With r2SCAN+rVV10, we obtain for a shorted capacitor of polar (Pca21) ZrO2 (001) between Ti-ended TiN(111) electrodes (8 cation planes thick, rock-salt TiN strained to fit the film, abrupt single-domain model, polarization counted from cubic fluorite, with 1/2 O removed and 1/2 F added for each outermost cation at its top interface, polarized toward the top interface, at the interface that the polarization points away from) (remark: not checked against measurements) an interplanar distance from the film's interfacial cation layer to the nearest electrode plane of 2.79 Å, an interface-plane rumpling on the electrode side of 0.17 Å, a Bader charge per unit area of the electrode half nearer the interface of 5.98 e/nm², an average Bader charge per O atom in the film's outermost O layer of -1.41 e and a furthest extent of the film's oxygen beyond its last cation layer towards the electrode of 1.64 Å. With r2SCAN+rVV10, we obtain for a metal-ferroelectric-metal stack of (001)-oriented P4mm PbTiO₃ and Al(001) electrodes at zero bias (16 cation planes thick, ending in TiO2 below and PbO above, fcc Al strained to fit the film, abrupt single-domain model, polarized away from the top interface, at the interface that the polarization points away from) (remark: not checked against measurements; an electrode reconstructed) an interplanar distance from the film's interfacial cation layer to the nearest electrode plane of 2.69 Å, an interface-plane rumpling on the electrode side of 0.89 Å, a Bader charge per unit area of the electrode half nearer the interface of 4.49 e/nm², an average Bader charge per O atom in the film's outermost O layer of -1.50 e and a furthest extent of the film's oxygen beyond its last cation layer towards the electrode of 0.49 Å. With r2SCAN+rVV10, we obtain for a shorted metal-insulator-metal capacitor with MoSi₂(110) electrodes and a wurtzite ZnO(0001) dielectric (8 cation planes thick, tetragonal MoSi2 strained to fit the film, abrupt single-domain model, at the interface that the polarization points away from) (remark: not checked against measurements; the electrode is strained by up to 5.6%) an interplanar distance from the film's interfacial cation layer to the nearest electrode plane of 2.91 Å, an interface-plane rumpling on the electrode side of 0.90 Å, a Bader charge per unit area of the electrode half nearer the interface of 4.45 e/nm², an average Bader charge per O atom in the film's outermost O layer of -1.32 e and a furthest extent of the film's oxygen beyond its last cation layer towards the electrode of 0.76 Å. With r2SCAN+rVV10, we obtain for the Pt(111)/w-AlN(0001)/Pt(111) capacitor in short circuit (8 cation planes thick, fcc Pt strained to fit the film, single domain, with 1/3 O added for each outermost cation at its top interface, polarized toward the top interface, at the interface that the polarization points toward) (remark: not checked against measurements; an electrode reconstructed; an interface reacted) an interplanar distance from the film's interfacial cation layer to the nearest electrode plane of 2.52 Å, an interface-plane rumpling on the electrode side of 0.92 Å, a Bader charge per unit area of the electrode half nearer the interface of -4.51 e/nm², an average Bader charge per N atom in the film's outermost N layer of -1.95 e, an average Bader charge per O atom in the film's outermost O layer of -1.72 e and a furthest extent of the film's nitrogen beyond its last cation layer towards the electrode of 1.55 Å. With r2SCAN+rVV10, we obtain for FE Hf₀.₅Zr₀.₅O₂(111) (Pca2_1) between (111)-oriented platinum plates with no voltage across them (8-cation-plane ordered-alloy film, fcc Pt electrodes strained to the film's in-plane lattice, abrupt monodomain model, P referenced to cubic fluorite, interface at the head of P) (remark: not checked against measurements; an electrode reconstructed) an interplanar distance from the film's interfacial cation layer to the nearest electrode plane of 2.77 Å, an interface-plane rumpling on the electrode side of 0.32 Å, a Bader charge per unit area of the electrode half nearer the interface of -1.66 e/nm², an average Bader charge per O atom in the film's outermost O layer of -1.24 e and a furthest extent of the film's oxygen beyond its last cation layer towards the electrode of 0.82 Å. With r2SCAN+rVV10, we obtain for a shorted capacitor of tetragonal (P4mm) KNbO3 (001) between Rh(001) electrodes (16 cation planes thick, ending in NbO2 below and KO above, fcc Rh strained to fit the film, abrupt single-domain model, polarized toward the top interface, at the interface that the polarization points toward) (remark: not checked against measurements) an interplanar distance from the film's interfacial cation layer to the nearest electrode plane of 2.56 Å, an interface-plane rumpling on the electrode side of 0.30 Å, a Bader charge per unit area of the electrode half nearer the interface of 0.57 e/nm², an average Bader charge per O atom in the film's outermost O layer of -1.12 e and a furthest extent of the film's oxygen beyond its last cation layer towards the electrode of 0.20 Å. Calculations on a shorted capacitor of tetragonal (P4mm) PbTiO3 (001) between Fe(001) electrodes (17 cation planes thick, ending in PbO, bcc Fe strained to fit the film, abrupt single-domain model, at the interface that the polarization points toward) with r2SCAN+rVV10 (remark: not checked against measurements) yield an interplanar distance from the film's interfacial cation layer to the nearest electrode plane of 2.29 Å, an interface-plane rumpling on the electrode side of 0.54 Å, a Bader charge per unit area of the electrode half nearer the interface of 0.86 e/nm², a mean magnetic moment in the electrode's first plane of 2.89 μB, an average Bader charge per O atom in the film's outermost O layer of -1.22 e and a furthest extent of the film's oxygen beyond its last cation layer towards the electrode of -0.19 Å. With r2SCAN+rVV10, we obtain for a short-circuited Ru(0001)/ZrO₂(111)/Ru(0001) capacitor with a polar Pca2_1 film (6 cation planes thick, hcp Ru strained to fit the film, abrupt single-domain model, polarization counted from cubic fluorite, with 1/2 N added for each outermost cation at its top interface, polarized away from the top interface, at the interface that the polarization points toward) (remark: not checked against measurements) an interplanar distance from the film's interfacial cation layer to the nearest electrode plane of 2.81 Å, an interface-plane rumpling on the electrode side of 0.16 Å, a Bader charge per unit area of the electrode half nearer the interface of -0.64 e/nm², an average Bader charge per O atom in the film's outermost O layer of -1.28 e and a furthest extent of the film's oxygen beyond its last cation layer towards the electrode of 0.80 Å. Calculations on the short-circuited Ru/wz-Al₀.₆₇Sc₀.₃₃N/Ru heterostructure with all layers (0001)-oriented (8 cation planes thick, ordered alloy with zigzag chains of the rarer cation, hcp Ru strained to fit the film, abrupt single-domain model, with 1/3 N removed for each outermost cation at its top interface, polarized toward the top interface, at the interface that the polarization points away from) with r2SCAN+rVV10 (remark: not checked against measurements) yield an interplanar distance from the film's interfacial cation layer to the nearest electrode plane of 2.56 Å, an interface-plane rumpling on the electrode side of 0.22 Å, a Bader charge per unit area of the electrode half nearer the interface of 1.88 e/nm², an average Bader charge per N atom in the film's outermost N layer of -1.93 e and a furthest extent of the film's nitrogen beyond its last cation layer towards the electrode of 0.81 Å. With r2SCAN+rVV10, we obtain for a shorted capacitor of wurtzite ZnO (0001) between Re(0001) electrodes (8 cation planes thick, hcp Re strained to fit the film, single domain, at the interface that the polarization points away from) (remark: not checked against measurements; an interface reacted) an interplanar distance from the film's interfacial cation layer to the nearest electrode plane of 2.59 Å, an interface-plane rumpling on the electrode side of 0.16 Å, a Bader charge per unit area of the electrode half nearer the interface of 6.19 e/nm², an average Bader charge per O atom in the film's outermost O layer of -1.15 e and a furthest extent of the film's oxygen beyond its last cation layer towards the electrode of 1.32 Å. Calculations on the Mo(110)/w-ZnO(0001)/Mo(110) capacitor in short circuit (8 cation planes thick, bcc Mo strained to fit the film, single domain, at the interface that the polarization points away from) with r2SCAN+rVV10 (remark: not checked against measurements; an interface reacted) yield an interplanar distance from the film's interfacial cation layer to the nearest electrode plane of 2.45 Å, an interface-plane rumpling on the electrode side of 0.24 Å, a Bader charge per unit area of the electrode half nearer the interface of 6.23 e/nm², an average Bader charge per O atom in the film's outermost O layer of -1.20 e and a furthest extent of the film's oxygen beyond its last cation layer towards the electrode of 2.45 Å. Calculations on the Au(001)/BaTiO₃(001)/SrRuO₃(001) capacitor, listed top to bottom, with SrO-ended SrRuO₃ and tetragonal P4mm BaTiO₃, in short circuit (17 cation planes thick, ending in TiO2, cubic perovskite SrRuO3 and fcc Au strained to fit the film, abrupt single-domain model, polarized away from the top interface, reached by spontaneous reversal from the opposite polarity, at the interface that the polarization points away from) with r2SCAN+rVV10 (remark: not checked against measurements) yield an interplanar distance from the film's interfacial cation layer to the nearest electrode plane of 2.53 Å, an interface-plane rumpling on the electrode side of 0.00 Å, a Bader charge per unit area of the electrode half nearer the interface of 0.69 e/nm², an average Bader charge per O atom in the film's outermost O layer of -1.20 e and a furthest extent of the film's oxygen beyond its last cation layer towards the electrode of 0.13 Å. With r2SCAN+rVV10, we obtain for tetragonal-phase (P4mm) PbTiO₃(001) with RuO₂-terminated SrRuO₃(001) top and bottom contacts shorted together (17 cation planes thick, ending in PbO, cubic perovskite SrRuO3 strained to fit the film, abrupt single-domain model, with La in place of all the outermost cations at its top interface, polarized away from the top interface, reached by spontaneous reversal from the opposite polarity, at the interface that the polarization points toward) (remark: not checked against measurements; the film reconstructed here) an interplanar distance from the film's interfacial cation layer to the nearest electrode plane of 1.67 Å, an interface-plane rumpling on the electrode side of 0.14 Å, a Bader charge per unit area of the electrode half nearer the interface of -3.30 e/nm², an average Bader charge per O atom in the film's outermost O layer of -1.16 e and a furthest extent of the film's oxygen beyond its last cation layer towards the electrode of -0.36 Å. Calculations on a shorted capacitor of tetragonal (P4mm) PbZr0.5Ti0.5O3 (001) between Cu(001) electrodes (16 cation planes thick, ending in (Zr,Ti)O2 below and PbO above, ordered alloy, fcc Cu strained to fit the film, single domain, polarized toward the top interface, at the interface that the polarization points away from) with r2SCAN+rVV10 (remark: not checked against measurements) yield an interplanar distance from the film's interfacial cation layer to the nearest electrode plane of 2.37 Å, an interface-plane rumpling on the electrode side of 0.53 Å, a Bader charge per unit area of the electrode half nearer the interface of 2.74 e/nm², an average Bader charge per O atom in the film's outermost O layer of -1.24 e and a furthest extent of the film's oxygen beyond its last cation layer towards the electrode of 0.37 Å. With r2SCAN+rVV10, we obtain for an orthorhombic (Pca2_1) Hf₀.₅Zr₀.₅O₂(001) ferroelectric capacitor with Ti-terminated TiN(111) electrodes at zero bias (8 cation planes thick, ordered alloy, rock-salt TiN strained to fit the film, abrupt single-domain model, polarization counted from cubic fluorite, with 1/2 H added for each outermost cation at its top interface, polarized toward the top interface, at the interface that the polarization points away from) (remark: not checked against measurements) an interplanar distance from the film's interfacial cation layer to the nearest electrode plane of 2.79 Å, an interface-plane rumpling on the electrode side of 0.15 Å, a Bader charge per unit area of the electrode half nearer the interface of 6.22 e/nm², an average Bader charge per O atom in the film's outermost O layer of -1.40 e and a furthest extent of the film's oxygen beyond its last cation layer towards the electrode of 1.69 Å. Calculations on a short-circuited VN(001)/PbZr₀.₅Ti₀.₅O₃(001)/VN(001) heterostructure with PbZr₀.₅Ti₀.₅O₃ in the tetragonal P4mm phase (17 cation planes thick, ending in PbO, ordered alloy, rock-salt VN strained to fit the film, abrupt single-domain model, at the interface that the polarization points away from) with r2SCAN+rVV10 (remark: not checked against measurements) yield an interplanar distance from the film's interfacial cation layer to the nearest electrode plane of 2.75 Å, an interface-plane rumpling on the electrode side of 0.73 Å, a Bader charge per unit area of the electrode half nearer the interface of 2.92 e/nm², an average Bader charge per O atom in the film's outermost O layer of -1.14 e and a furthest extent of the film's oxygen beyond its last cation layer towards the electrode of 0.68 Å. Calculations on a short-circuited W(110)/ZrO₂(001)/W(110) capacitor with a polar Pca2_1 film (8 cation planes thick, bcc W strained to fit the film, abrupt single-domain model, polarization counted from cubic fluorite, with 1/2 O removed and 1/2 F added for each outermost cation at its top interface, polarized toward the top interface, at the interface that the polarization points toward) with r2SCAN+rVV10 (remark: not checked against measurements) yield an interplanar distance from the film's interfacial cation layer to the nearest electrode plane of 2.57 Å, an interface-plane rumpling on the electrode side of 0.33 Å, a Bader charge per unit area of the electrode half nearer the interface of -0.95 e/nm², an average Bader charge per F atom in the film's outermost F layer of -0.81 e, an average Bader charge per O atom in the film's outermost O layer of -1.28 e and a furthest extent of the film's fluorine beyond its last cation layer towards the electrode of 0.45 Å. With r2SCAN+rVV10, we obtain for a shorted thin-film capacitor of wurtzite-structured Ga₀.₆₇Sc₀.₃₃N(0001) with C-terminated TiC(111) as top and bottom electrodes (8 cation planes thick, ordered alloy with zigzag chains of the rarer cation, rock-salt TiC strained to fit the film, single domain, at the interface that the polarization points away from) (remark: not checked against measurements; the electrode is strained by up to 6.3%; an electrode reconstructed; an interface reacted) an interplanar distance from the film's interfacial cation layer to the nearest electrode plane of 1.63 Å, an interface-plane rumpling on the electrode side of 0.98 Å, a Bader charge per unit area of the electrode half nearer the interface of 2.83 e/nm², an average Bader charge per N atom in the film's outermost N layer of -1.51 e and a furthest extent of the film's nitrogen beyond its last cation layer towards the electrode of 2.14 Å. With r2SCAN+rVV10, we obtain for a metal-ferroelectric-metal stack of (001)-oriented P4mm KNbO₃ and Fe(001) electrodes at zero bias (17 cation planes thick, ending in NbO2, bcc Fe strained to fit the film, abrupt single-domain model, at the interface that the polarization points away from) (remark: not checked against measurements) an interplanar distance from the film's interfacial cation layer to the nearest electrode plane of 2.02 Å, an interface-plane rumpling on the electrode side of 0.00 Å, a Bader charge per unit area of the electrode half nearer the interface of 2.06 e/nm², a mean magnetic moment in the electrode's first plane of 2.86 μB, an average Bader charge per O atom in the film's outermost O layer of -1.23 e and a furthest extent of the film's oxygen beyond its last cation layer towards the electrode of 0.07 Å. Calculations on a shorted capacitor of wurtzite Al0.67Sc0.33N (0001) between Mo(110) electrodes (8 cation planes thick, ordered alloy with zigzag chains of the rarer cation, bcc Mo strained to fit the film, abrupt single-domain model, with Al in place of all the outermost cations at its top interface, polarized toward the top interface, at the interface that the polarization points toward) with r2SCAN+rVV10 (remark: not checked against measurements) yield an interplanar distance from the film's interfacial cation layer to the nearest electrode plane of 2.52 Å, an interface-plane rumpling on the electrode side of 0.46 Å, a Bader charge per unit area of the electrode half nearer the interface of -3.05 e/nm², an average Bader charge per N atom in the film's outermost N layer of -2.32 e and a furthest extent of the film's nitrogen beyond its last cation layer towards the electrode of -0.38 Å. Calculations on an orthorhombic (Pca2_1) Hf₀.₅Zr₀.₅O₂(001) ferroelectric capacitor with Ta-terminated TaN(111) electrodes at zero bias (8 cation planes thick, ordered alloy, rock-salt TaN strained to fit the film, abrupt single-domain model, polarization counted from cubic fluorite, with 1/2 N added for each outermost cation at its top interface, polarized toward the top interface, at the interface that the polarization points away from) with r2SCAN+rVV10 (remark: not checked against measurements; an electrode reconstructed; the film became distorted at an interface) yield an interplanar distance from the film's interfacial cation layer to the nearest electrode plane of 2.80 Å, an interface-plane rumpling on the electrode side of 0.11 Å, a Bader charge per unit area of the electrode half nearer the interface of 5.11 e/nm², an average Bader charge per O atom in the film's outermost O layer of -1.35 e and a furthest extent of the film's oxygen beyond its last cation layer towards the electrode of 1.57 Å. With r2SCAN+rVV10, we obtain for a shorted capacitor of polar (Pca21) ZrO2 (001) on Ti-ended TiN(111) and under Mo(110) (8 cation planes thick, rock-salt TiN and bcc Mo strained to fit the film, abrupt single-domain model, polarization counted from cubic fluorite, polarized away from the top interface, at the interface that the polarization points away from) (remark: not checked against measurements) an interplanar distance from the film's interfacial cation layer to the nearest electrode plane of 2.75 Å, an interface-plane rumpling on the electrode side of 0.30 Å, a Bader charge per unit area of the electrode half nearer the interface of 2.81 e/nm², an average Bader charge per O atom in the film's outermost O layer of -1.25 e and a furthest extent of the film's oxygen beyond its last cation layer towards the electrode of 1.46 Å. Calculations on a RuAl/Hf₀.₅Zr₀.₅O₂/RuAl capacitor (polar Pca2_1 (001) film, (110) electrodes, short-circuited) (8 cation planes thick, ordered alloy, CsCl-type RuAl strained to fit the film, abrupt single-domain model, polarization counted from cubic fluorite, with 1 O added for each outermost cation at its top interface, polarized away from the top interface, at the interface that the polarization points away from) with r2SCAN+rVV10 (remark: not checked against measurements; an electrode reconstructed) yield an interplanar distance from the film's interfacial cation layer to the nearest electrode plane of 2.88 Å, an interface-plane rumpling on the electrode side of 0.76 Å, a Bader charge per unit area of the electrode half nearer the interface of 13.76 e/nm², an average Bader charge per O atom in the film's outermost O layer of -1.39 e and a furthest extent of the film's oxygen beyond its last cation layer towards the electrode of 1.85 Å. Calculations on a shorted capacitor of wurtzite Al0.67Sc0.33N (0001) between W(110) electrodes (8 cation planes thick, ordered alloy with zigzag chains of the rarer cation, bcc W strained to fit the film, abrupt single-domain model, with 1 N added for each outermost cation at its top interface, polarized toward the top interface, at the interface that the polarization points away from) with r2SCAN+rVV10 (remark: not checked against measurements) yield an interplanar distance from the film's interfacial cation layer to the nearest electrode plane of 2.58 Å, an interface-plane rumpling on the electrode side of 0.25 Å, a Bader charge per unit area of the electrode half nearer the interface of 3.40 e/nm², an average Bader charge per N atom in the film's outermost N layer of -2.00 e and a furthest extent of the film's nitrogen beyond its last cation layer towards the electrode of 0.91 Å. Calculations on a short-circuited capacitor of tetragonal P4mm BaTiO₃(001) with O-terminated IrO₂(110) electrodes (11 cation planes thick, ending in BaO, rutile IrO2 strained to fit the film, single domain, polarity named as it started, at the interface that the polarization points away from) with r2SCAN+rVV10 (remark: not checked against measurements; the film didn't stay uniform, so its phase and any polarization are only the starting ones; an interface reacted) yield an interplanar distance from the film's interfacial cation layer to the nearest electrode plane of 1.97 Å, an interface-plane rumpling on the electrode side of 0.07 Å, a Bader charge per unit area of the electrode half nearer the interface of -0.84 e/nm², an average Bader charge per O atom in the film's outermost O layer of -1.10 e and a furthest extent of the film's oxygen beyond its last cation layer towards the electrode of 1.26 Å.